The etch step (*N)2(*NH)SiH + HF(g) → (*N)2(*NH)SiF + H2(g) (HF replacing H) on β-Si<sub>3</sub>N<sub>4</sub>(0001) slab capped with 6.0 NH<sub>2</sub>/nm² and 6.0 NH/nm² (in-plane cell area of 1.50 nm²) was studied in HSE06-D3(BJ)//r²SCAN+rVV10 (remark: r2SCAN+rVV10 missed its lab check on barriers), where its energy barrier from the adsorbed reactants to the transition state equals 1.69 eV, its barrier height relative to the separated reactants equals 1.15 eV and its reverse barrier height measured from the adsorbed product state equals 2.65 eV.
Within rev-vdW-DF2, the band of the scissor of SiH2 bonded to I and O (one mode per cell) at the reacting site before the step O-SiH2I* + H2O → O-SiH2(OH)* + HI (earlier: SiH2I2 binds at O-H and loses I as HI) on low-cristobalite SiO<sub>2</sub>(101) (single-silanol coverage: 4.9 nm⁻²) (simulation cell of 1.6 nm²) (remark: such values missed their lab check in r2SCAN+rVV10) is found to have an ω<sub>harm</sub> of 931 cm⁻¹.